Computed values

[r²SCAN+rVV10//rev-vdW-DF2] OH adsorbed on Ir(111) precovered with 7.8 Cl per nm², 1.03 nm² cell (remark: the same calculation in rev-vdW-DF2 missed its lab check on clean surfaces; the layer rearranges into a higher form than its reference, and a lower one may exist; the search may have missed a lower arrangement of the layer): E_form using H2O gas and H2 gas as references = 0.46 eV, E_ads − E_ads(clean surface), positive if weaker = 0.36 eV
[rev-vdW-DF2] COOH adsorbed on the (0001) face of ruthenium with an existing adlayer of 2.5 acac/nm², 1.59 nm² cell, acac: acetylacetonate (remark: this method missed its lab check on clean surfaces): E_f [H2O(g)/CH4(g)/H2(g) reference] = 1.13 eV